When stannite-type Cu2CdSiTe4 is calculated with r2SCAN, the bulk modulus B is 54 GPa.
We ran r2SCAN+U on In3CrO6 (R-3) and found that its bulk modulus B is 179 GPa.